Task: estimate the r2SCAN+rVV10 with HSE06 band edges result for ZrSSe on WS2.
Answer: electron barrier from the lower sheet into the upper -1.11 eV

Q: What does r2SCAN+rVV10 with HSE06 band edges give for the 2D heterostructure MoSe2/PdSe2?
A: The electron barrier from the lower sheet into the upper is -0.130 eV.

Q: What does r2SCAN+rVV10 with HSE06 band edges give for the 2D heterostructure WS2/PtSe2?
A: The electron barrier from the lower sheet into the upper is 0.308 eV.

Task: estimate the r2SCAN+rVV10 with HSE06 band edges result for the 2D heterostructure PtO2/SnS2.
Answer: electron barrier from the lower sheet into the upper 0.190 eV

Task: estimate the r2SCAN+rVV10 with HSE06 band edges result for the 2D heterostructure ZrSeS/ZrS2.
Answer: electron barrier from the lower sheet into the upper 0.139 eV

Task: estimate the r2SCAN+rVV10 with HSE06 band edges result for PtS2 on Mo0.25W0.75Se2.
Answer: electron barrier from the lower sheet into the upper -0.598 eV

Q: What does r2SCAN+rVV10 with HSE06 band edges give for ZrS2 on HfSe2?
A: The electron barrier from the lower sheet into the upper is -0.246 eV.

Task: estimate the r2SCAN+rVV10 with HSE06 band edges result for the 2D heterostructure SnS2/SnSe2.
Answer: electron barrier from the lower sheet into the upper 0.135 eV

Q: What does r2SCAN+rVV10 with HSE06 band edges give for BiClTe on PtSe2?
A: The electron barrier from the lower sheet into the upper is -0.371 eV.

Task: estimate the r2SCAN+rVV10 with HSE06 band edges result for PtO2 on PtSe2.
Answer: electron barrier from the lower sheet into the upper -0.441 eV

Task: estimate the r2SCAN+rVV10 with HSE06 band edges result for the 2D heterostructure PtSTe/PtTe2.
Answer: electron barrier from the lower sheet into the upper 0.0767 eV

Task: estimate the r2SCAN+rVV10 with HSE06 band edges result for SnS2 on SiH (remark: unreliable, as it has next to no gap).
Answer: electron barrier from the lower sheet into the upper -2.28 eV

Task: estimate the r2SCAN+rVV10 with HSE06 band edges result for the 2D heterostructure WSSe/ZrSeS.
Answer: electron barrier from the lower sheet into the upper 1.51 eV

Task: estimate the r2SCAN+rVV10 with HSE06 band edges result for PtTeSe on PtS2.
Answer: electron barrier from the lower sheet into the upper -0.243 eV

Q: What does r2SCAN+rVV10 with HSE06 band edges give for the 2D heterostructure HfNBr/BiOI?
A: The electron barrier from the lower sheet into the upper is 0.895 eV.

Q: What does r2SCAN+rVV10 with HSE06 band edges give for the 2D heterostructure InSe/GaS?
A: The electron barrier from the lower sheet into the upper is -0.528 eV.

Q: What does r2SCAN+rVV10 with HSE06 band edges give for WS2 on PtTe2?
A: The electron barrier from the lower sheet into the upper is 0.138 eV.

Q: What does r2SCAN+rVV10 with HSE06 band edges give for ZrSeS on MoTe2?
A: The electron barrier from the lower sheet into the upper is -1.01 eV.

Task: estimate the r2SCAN+rVV10 with HSE06 band edges result for the 2D heterostructure In2Se3-tet/GeS.
Answer: electron barrier from the lower sheet into the upper -0.894 eV

Q: What does r2SCAN+rVV10 with HSE06 band edges give for the 2D heterostructure SiH/HfSe2?
A: The electron barrier from the lower sheet into the upper is 2.12 eV.

Task: estimate the r2SCAN+rVV10 with HSE06 band edges result for the 2D heterostructure SnSe2/MoSi2N4.
Answer: electron barrier from the lower sheet into the upper -1.45 eV

Task: estimate the r2SCAN+rVV10 with HSE06 band edges result for CdI2 on HfSSe.
Answer: electron barrier from the lower sheet into the upper 1.22 eV

Task: estimate the r2SCAN+rVV10 with HSE06 band edges result for the 2D heterostructure PtSeTe/GaS.
Answer: electron barrier from the lower sheet into the upper -0.165 eV

Task: estimate the r2SCAN+rVV10 with HSE06 band edges result for the 2D heterostructure MoxW1−xSe2 (x = 0.5)/HfSeS.
Answer: electron barrier from the lower sheet into the upper 1.02 eV